DFT results

Calculations on substitutional carbon on the selenium site (C_Se) in 2H-TaSe2 in No. 194 (1/16 substitution) with rVV10 yield a substitutional energy of 2.18 eV.
Calculations on substitutional silicon on the gallium site (Si_Ga) in Mg-Ga-Sn compound Mg5GaSn in No. 123 (1/8 substitution) with DFT (PBEsol) yield a substitutional energy of 0.19 eV.
Calculations on substitutional gallium on the aluminum site (Ga_Al) in indium aluminum telluride (InAlTe3) in No. 160 (1/7 substitution) with r2SCAN+SOC (remark: doubtful: it includes the strain energy of another functional's geometry) yield a substitutional energy of -0.30 eV.
Calculations on substitutional antimony on the bismuth site (Sb_Bi) (next to 6 Te) in GeBi4STe6 in No. 164 (1/12 substitution) with PET-OMAD-S (machine-learned potential) (remark: doubtful: it includes the strain energy of another functional's geometry) yield a substitutional energy of 0.24 eV.
With r2SCAN+SOC, we obtain for Li substituting for Mo in MoAl5 in R-3c (1 in 8) a substitutional energy of 2.20 eV.
With MS0, we obtain for P substituting for S in YPd3S4 in Pm-3n (1 in 16) (remark: doubtful: it includes the strain energy of another functional's geometry) a substitutional energy of 0.64 eV.
Calculations on Sb substituting for Pt in Pt2AgSe4 in I41/amd (1 in 8) with MS-PBEl (remark: doubtful: it includes the strain energy of another functional's geometry) yield a substitutional energy of 0.89 eV.
With r2SCAN+rVV10, we obtain for substitutional aluminum on the iron site (Al_Fe) (next to 5 Co and 3 Fe) in Fe-Co compound Fe5Co3 in No. 166 (1/20 substitution) (remark: doubtful: it includes the strain energy of another functional's geometry) a substitutional energy of -0.38 eV.
With r2SCAN+D3(BJ)-ATM, we obtain for substitutional scandium on the aluminum site (Sc_Al) in Pd-Al compound PdAl2 in No. 225 (1/16 substitution) a substitutional energy of 0.04 eV.
With HSE06 hybrid DFT, we obtain for substitutional manganese on the cobalt site (Mn_Co) (site 1 of 2) in yttrium cobalt oxide (YCo3O6) in No. 12 (1/9 substitution) (remark: doubtful: it includes the strain energy of another functional's geometry) a substitutional energy of -0.73 eV.
With DFT (PBEsol), we obtain for substitutional mercury on the indium site (Hg_In) (site 1 of 3) in copper indium aluminum selenide (Cu4In3AlSe8) in No. 1 (1/6 substitution) a substitutional energy of 0.91 eV.
With r2SCAN-L, we obtain for Zr substituting for Nb in Ba4CaNb3O12 in Im-3m (1 in 6) (remark: doubtful: it includes the strain energy of another functional's geometry) a substitutional energy of -2.21 eV.
With r2SCAN+rVV10, we obtain for substitutional manganese on the copper site (Mn_Cu) in CuAu-type CuInS2 (1/8 substitution) a substitutional energy of -0.07 eV.
Calculations on substitutional bismuth on the molybdenum site (Bi_Mo) in MAX-phase Mo2GaC (1/16 substitution) with AM05 (remark: doubtful: it includes the strain energy of another functional's geometry) yield a substitutional energy of 4.54 eV.
Calculations on substitutional antimony on the arsenic site (Sb_As) in Ga4N2PAs in No. 38 (1/6 substitution) with r2SCAN+D3(BJ) yield a substitutional energy of 1.81 eV.
Calculations on substitutional bismuth on the cadmium site (Bi_Cd) in rock-salt CdSe (1/16 substitution) with r2SCAN meta-GGA (remark: doubtful) yield a substitutional energy of 0.47 eV.
Calculations on substitutional chlorine on the sulfur site (Cl_S) in Y4SeS2 in No. 166 (1/8 substitution) with PET-OMat-S (machine-learned potential) yield a substitutional energy of 1.39 eV.
With r2SCAN meta-GGA, we obtain for substitutional tin on the germanium site (Sn_Ge) in Ge2N2O in No. 8 (1/12 substitution) a substitutional energy of 1.18 eV.
Calculations on substitutional silicon on the gallium site (Si_Ga) (site 2 of 3) in strontium silver gallium germanide (Sr2AgGa4Ge3) in No. 21 (1/12 substitution) with PET-OMat-S (machine-learned potential) yield a substitutional energy of 0.66 eV.
With HSE06 hybrid DFT, we obtain for substitutional lanthanum on the strontium site (La_Sr) in SrAuSbSe3 in No. 11 (1/4 substitution) (remark: doubtful: it includes the strain energy of another functional's geometry) a substitutional energy of -0.62 eV.
Calculations on substitutional platinum on the iridium site (Pt_Ir) in Ti-Ir-Co-Al compound TiIrCoAl in No. 216 (1/8 substitution) with PET-OMat-S (machine-learned potential) yield a substitutional energy of 0.09 eV.
With SOGGA, we obtain for substitutional selenium on the antimony site (Se_Sb) (site 1 of 3) in Al6P2AsSb3 in No. 156 (1/12 substitution) (remark: doubtful) a substitutional energy of -0.81 eV.
With GAM, we obtain for substitutional copper on the aluminum site (Cu_Al) (site 2 of 2) in rhombohedral Al4C3 (1/16 substitution) a substitutional energy of 1.97 eV.
With TM, we obtain for substitutional niobium on the tantalum site (Nb_Ta) (site 1 of 3) in tantalum sulfide (Ta2S3) in No. 182 (1/24 substitution) (remark: doubtful: it includes the strain energy of another functional's geometry) a substitutional energy of -0.26 eV.